| crystal | space group | method | unscreened free-carrier plasma energy ħω_p [eV] | minimum unscreened plasma energy over polarizations [eV] | ħω of the lowest plasmon [eV] | Q_LSP (−ε′/ε″) at 633 nm | solar energy absorption of an opaque layer [%] | T_vis of a 10 nm film [%] |
|---|---|---|---|---|---|---|---|---|
| NiAu₂Zn₅ | No. 139 | DFT (r2SCAN) | 7.29 | 5.90 | 12.06 | 0.39 | 28 | 25 |